First-principles data

Crystal	Space group	Case	Theory	Remark	Result
AsGa₆N₃P₂	No. 21	S-on-P substitution, substitution level 1/4	r²SCAN+D4	doubtful: it includes the strain energy of another functional's geometry	ΔE_sub 0.2 eV
Ge₂PtZr₂	No. 127	(100)-oriented surface, slab thickness = 6.5 Å	HSE06	doubtful: it includes the strain energy of another functional's geometry	surface energy γ 1.7 J/m^2
C₂PSeTi₄	No. 187	neutral Ti vacancy defect (site 1 of 2), 32-atom supercell, elemental reference states	HSE06	doubtful: it includes the strain energy of another functional's geometry	defect formation enthalpy ΔH_f 4.6 eV
Ag₃Pt₂Sc₃	No. 189	-	SevenNet-l3i5 (machine-learned potential)	-	E_f -0.8 eV per atom